Computed values

one Ni adatom on O/TiN(111) (θ_O = 1 ML, O on the sites of the next N layer) / transition-state theory on rev-vdW-DF2 with r²SCAN+rVV10's prefactor (remark: the same calculation in r2SCAN+rVV10 missed its lab check on barriers; an idealized termination) / k$_{hop}$ per path along the easiest direction (T = 25 °C): 82000 s⁻¹ / k$_{hop}$ per path along the easiest direction (T = 100 °C): 3e+06 s⁻¹ / k$_{hop}$ per path along the easiest direction (T = 250 °C): 1.9e+08 s⁻¹ / k$_{hop}$ per path along the easiest direction (T = 400 °C): 1.8e+09 s⁻¹
the reaction HCO* → CO* + H* on Hf/N-terminated HfN(100) / r²SCAN+rVV10//rev-vdW-DF2 (remark: the same calculation in rev-vdW-DF2 missed its lab check; no saddle was found on the path) / E$_{max}$(proposed path) − E(adsorbed reactant): 0.88 eV
RhSi (rhodium monosilicide) [Pnma], free-standing (001) slab, 1.28 nm thick,, 16 atomic layers, Si termination top and bottom, bulk-truncated d$_{12}$(Si–Rh) = 0.93 Å / r2SCAN (remark: this method missed its lab check on elements' work functions) / work function Φ: 4.80 eV
Si dangling bond back-bonded to three Si atoms near the Al$_2$O$_3$/Si(001) interface, 0.9 Å into the Si from interface 1, the upper (001) face of Si against Al2O3, total charge +1, reaction: Si-H → bare Si + H in a nearby bond / HISS (remark: one path at one site in one model; the same calculation in HSE06 missed its lab check) / E$_{TS}$ relative to neutral passivated site + hole at Si VBM: 1.86 eV
gas-phase silylation reaction RuF5 + Si2Cl6 → Ru(SiCl3)F4 + SiCl3F / ωB97X-D3(BJ) / length of the newly formed Si–F bond in the second product: 1.58 Å / second-product Mayer bond order for the newly created Si–F bond: 1.18 / net charge on Si in the second product from Hirshfeld population analysis: 0.42 e
hexagonal boron nitride, Mg-B pair ($\mathrm{Mg_{B}}$–$\mathrm{B_{N}}$), at the measured lattice, charge +2, spin 1/2, about Cs symmetry, nucleus: B with 3 N at 1.53 to 1.62 Å, part of the defect and with the most spin / r²SCAN on HSE06 geometries (remark: the sign means little, as η is near 1) / ¹¹B quadrupolar coupling constant C$_Q$: -0.69 MHz
[MoO(C$_2$H$_3$O$_2$)(OH)$_2$(H$_2$O)$_2$] (solvent: water), distorted octahedral, doublet, ligand bound by 1 carboxyl O; ligand, in any protonation state: acetate / ωB97M-V/SMD//B3LYP-D4 with no outer waters / highest occupied MO energy: -8.957 eV / lowest virtual orbital energy ε$_L$ (possibly a diffuse state): -0.017 eV / continuum solvation energy: -157.1 kJ mol⁻¹ / electric dipole moment (μ): 13.79 D
reaction Pt(CH2)(CH3)2(Cp)* → Pt(CH3)2(Cp)* + CH2* on Pt(111) / harmonic transition-state theory on r²SCAN+rVV10//rev-vdW-DF2 (remark: the same calculation in rev-vdW-DF2 missed its lab check on barriers; an adsorbate's ring lies on the surface, and has nearly left its metal) / log10 k$_f$(200 °C) in s⁻¹: 10.9 / log10 k$_f$(300 °C) in s⁻¹: 11.3 / log10 k$_f$(400 °C) in s⁻¹: 11.5 / lg(k$_{rev}$/s⁻¹) at 300 °C, site-normalised, unit coverages: 5.7